DFT results

[DFT-PBEsol] CuAg₂O₃ in C2/c, no. 15, +1.5% strain applied along the [100] axis: unit-cell parameter a = 11.68 Å, lattice constant b = 4.511 Å, unit cell dimension c = 6.674 Å, ρ_calc = 6.970 g/cm³, average nearest-neighbor distance = 1.977 Å, shortest bond length from Cu to its first coordination sphere = 1.900 Å
[SevenNet-0 (machine-learned potential)] Si₂GeO₆ in C2, no. 5: formation energy per atom = -2.43 eV per atom
[DFT-PBE] Ge₅Si₇ in Cm, no. 8 (remark: doubtful): me* = 0.40 m0
[optB86b-vdW] Al₃Ta in I4/mmm, no. 139: density of states within about 0.2 eV of the Fermi energy = 0.401 states/eV per atom
[rVV10] V₃S₄Se₂ in P-3m1, no. 164: density of states at the Fermi level = 0.490 states/eV per atom, spin polarisation of the electronic states near the Fermi level = -0.93 %, largest atomic spin magnetic moment = 0.736 μB
[DFT (LDA)] GaAuSSe, two-dimensional crystal (remark: doubtful): work function = 5.59 eV
[DFT-PBEsol] Al₅Rh₄Co in P4/m, no. 83, under an applied pressure of 5 GPa: relative volume change = -2.247 %
[DFT-PBE] ordered Sc₀.₄In₀.₂Al₀.₄N in R3m, no. 160 (remark: doubtful: it includes the strain energy of another functional's geometry): formation energy per atom = -1.27 eV per atom